With AM05, we obtain for body-centered cubic Pt a density of states within about 0.2 eV of the Fermi level of 0.948 states/eV per atom, a mean Fermi velocity of 6.867 10⁵ m/s and an energy relative to the fcc structure of 119.9 meV/atom.